Simulation summary

crystal, symmetry, theory, result, measured
monoclinic AgRhS2, P21/m, "r2SCAN, of the electrons alone, at long wavelengths", refractive index 3.475; birefringence magnitude 0.134, -
cubic Zr3O4F4, P-43m, "r2SCAN, of the electrons alone, at long wavelengths", refractive index 1.972; birefringence magnitude 0.000, -
AlO(OH), Pmn21, "HSE06, of the electrons alone, at long wavelengths", refractive index 1.726; birefringence magnitude 0.059, "AlO(OH) (boehmite, Cmcm): refractive index 1.65 (at 589 nm); AlO(OH) (diaspore, Pnma): size of the birefringence 0.048 (at 589 nm, gamma minus alpha)"
tetragonal BaC4O4, I4/mcm, "r2SCAN, of the electrons alone, at long wavelengths", refractive index 1.767; birefringence magnitude 0.194, -
rhombohedral Cs2Pb2Si3O9, R3, "r2SCAN, of the electrons alone, at long wavelengths", refractive index 1.688; birefringence magnitude 0.019, -
orthorhombic Li4SnS4, -, "r2SCAN, of the electrons alone, at long wavelengths", refractive index 2.042; birefringence magnitude 0.139, -
trigonal CaZn2P2, P-3m1, "r2SCAN, of the electrons alone, at long wavelengths", refractive index 3.107; birefringence magnitude 0.066, -
cubic NaRaCoH6, F-43m, "r2SCAN, of the electrons alone, at long wavelengths", refractive index 1.859; birefringence magnitude 0.000, -
triclinic MgZn(SeCN)4, P1, "r2SCAN, of the electrons alone, at long wavelengths", refractive index 1.767; birefringence magnitude 0.315, -
alpha-OsP4, P21/c, "r2SCAN, of the electrons alone", refractive index 3.882; birefringence magnitude 0.171, -
tetragonal Na2PdCl4, P4/mmm, "r2SCAN, of the electrons alone, at long wavelengths", refractive index 1.714; birefringence magnitude 0.180, -
rhombohedral Rb2TiMo3O12, R32, "r2SCAN, of the electrons alone, at long wavelengths", refractive index 2.173; birefringence magnitude 0.165, -
trigonal NiHfS2, P3m1, "r2SCAN, of the electrons alone, at long wavelengths", refractive index 4.357; birefringence magnitude 0.654, -
rhombohedral CrTh2TiN6, R3, "r2SCAN, of the electrons alone, at long wavelengths", refractive index 3.990; birefringence magnitude 0.489, -
Cu2As3P, Pc, "r2SCAN, of the electrons alone, at long wavelengths", refractive index 4.190; birefringence magnitude 0.330, -
orthorhombic Nd14Ti15O39S12, Cmm2, "r2SCAN, of the electrons alone, at long wavelengths", refractive index 2.436; birefringence magnitude 0.048, -
NaLiSO4, P1, "r2SCAN, of the electrons alone, at long wavelengths", refractive index 1.488; birefringence magnitude 0.009, "NaLiSO4 (trigonal 3m, P31c): refractive index 1.49 (in the basal plane)"
Rb4Ta3SbO12, R3m, "r2SCAN, of the electrons alone, at long wavelengths", refractive index 2.168; birefringence magnitude 0.007, -
tetragonal LiBiS2, I41/amd, "r2SCAN, of the electrons alone, at long wavelengths", refractive index 3.925; birefringence magnitude 1.380, -
monoclinic PdPtSn2Se2, P21, "r2SCAN, of the electrons alone, at long wavelengths", refractive index 4.882; birefringence magnitude 0.167, -
tetragonal LiBeN, P4/nmm, "r2SCAN, of the electrons alone, at long wavelengths", refractive index 2.030, -
KIrS2, R-3m, "r2SCAN, of the electrons alone, at long wavelengths", refractive index 2.800; birefringence magnitude 0.941, -
cubic Bi4Si3O12, I-43d, "r2SCAN, of the electrons alone, at long wavelengths", refractive index 1.982; birefringence magnitude 0.000, "refractive index 2.05 (eulytine, at 589 nm)"
tetragonal Na3BN2, P42/mnm, "r2SCAN, of the electrons alone, at long wavelengths", refractive index 1.774; birefringence magnitude 0.064, -